Computed values

Q: What does GGA-PBEsol give for Ag1 Al2 Au1 S4 (No. 156) (2/2 SL) (remark: doubtful)?
A: The m_h* (harmonic average over directions) is 0.941 m_0.

Task: estimate the HSE result for Ce1 N2 Sr1 (No. 166).
Answer: m_h* (harmonic average over directions) 0.705 m_0

Task: estimate the r²SCAN result for KAuCl4 (C2/c).
Answer: m_h* (harmonic average over directions) 2.403 m_0

Q: What does r²SCAN give for As1 Cu1 S1 Si1 (No. 160)?
A: The m_h* (harmonic average over directions) is 0.381 m_0.

Q: What does r²SCAN give for ordered Na0.5Li0.5ScS2 (No. 156) (1/1 SL)?
A: The m_h* (harmonic average over directions) is 0.519 m_0 and the median energy of optical excitations is 5.512 eV.

Task: estimate the HSE result for ordered CaSi0.5Ge0.5O3 (No. 225) (1/1 SL) (remark: doubtful).
Answer: m_h* (harmonic average over directions) 0.885 m_0

Q: What does GGA-PBEsol give for CaMgPb2P4 (I-4) (1 + 1 superlattice)?
A: The m_h* (harmonic average over directions) is 0.255 m_0.

Q: What does GGA-PBEsol give for Hf1 O2 (No. 31) (remark: doubtful)?
A: The m_h* (harmonic average over directions) is 3.301 m_0.

Q: What does r²SCAN give for Cs1 K1 N4 Nb1 V1 (No. 216) (1/1 SL) (remark: doubtful)?
A: The m_h* (harmonic average over directions) is 0.399 m_0.

Task: estimate the AM05 result for Sc2AlGaN4 (Pm) (1 + 1 superlattice).
Answer: m_h* (harmonic average over directions) 1.407 m_0

Task: estimate the PBEsol+D3 result for ordered Mg0.75Zn0.25Se (No. 215).
Answer: m_h* (harmonic average over directions) 0.420 m_0, Hill shear modulus 16.83 GPa, polycrystalline Young's modulus (Hill) 45.91 GPa, elastic stiffness c11 69.16 GPa, elastic stiffness c12 49.86 GPa and elastic stiffness c44 24.42 GPa

Q: What does r²SCAN give for Bi1 La1 Li1 Na1 Se4 (No. 6) (2/2 SL)?
A: The m_h* (harmonic average over directions) is 0.434 m_0.

Task: estimate the rSCAN result for ordered GaP0.5As0.25Sb0.25 (No. 82).
Answer: m_h* (harmonic average over directions) 0.207 m_0

Q: What does r²SCAN give for CsBaSb (P4/nmm) (remark: doubtful)?
A: The m_h* (harmonic average over directions) is 1.000 m_0.

Task: estimate the SCAN result for O1 Sr2 Te1 (No. 129).
Answer: m_h* (harmonic average over directions) 0.714 m_0

Task: estimate the GGA-PBEsol result for SnGeO4 (Cmmm).
Answer: m_h* (harmonic average over directions) 1.341 m_0

Q: What does SOGGA give for Au1 Cs2 Cu1 Se1 Te1 (No. 8) (1/1 SL)?
A: The m_h* (harmonic average over directions) is 0.489 m_0.

Task: estimate the MS1 result for ordered RbAlAs0.5P0.5 (No. 10) (1/1 SL).
Answer: m_h* (harmonic average over directions) 0.521 m_0

Task: estimate the r²SCAN result for Na2 Rh1 Sb1 Se4 (No. 11) (2/2 SL).
Answer: m_h* (harmonic average over directions) 0.827 m_0

Q: What does GGA-PBEsol give for As1 Ba2 Cu1 (No. 225) (remark: doubtful: the gap is so narrow that the bands may be inverted)?
A: The m_h* (harmonic average over directions) is 0.289 m_0.

Task: estimate the HSE result for Ag1 Cd1 P2 Sc1 (No. 156).
Answer: m_h* (harmonic average over directions) 0.205 m_0

Q: What does MS1 give for Br2 N1 P1 (No. 36)?
A: The m_h* (harmonic average over directions) is 2.264 m_0.

Task: estimate the GGA-PBEsol result for ordered Zn0.5Cd0.5CN2 (No. 164) (3/3 SL) (remark: doubtful).
Answer: m_h* (harmonic average over directions) 0.693 m_0

Q: What does GGA-PBEsol give for ZnSiSbAs (I212121) (1 + 1 superlattice) (remark: doubtful: the gap is so narrow that the bands may be inverted)?
A: The m_h* (harmonic average over directions) is 0.089 m_0.